Calculated properties

r2SCAN+rVV10 run on amorphous CaMgSi2O6, reaction Mg-O + HF → Mg-F + H-O of one molecule with one Mg-O bond, at one 1.9 Å bond picked for a low transition state, with the attacked Mg bonded to 4 O, and the leaving O to 1 Si and 1 Mg at an angle of 141° to the bond, in the product (remark: a learned potential made the glass; other bonds change too; the molecule falls apart with no barrier; the attacked bond doesn't fully break) finished: distance from the attacked Mg to the leaving O = 2.18 Å, distance from the attacked Mg to the molecule's F = 1.83 Å, distance from the molecule's F to the transferred H = 3.31 Å, distance from the leaving O to the transferred H = 1.01 Å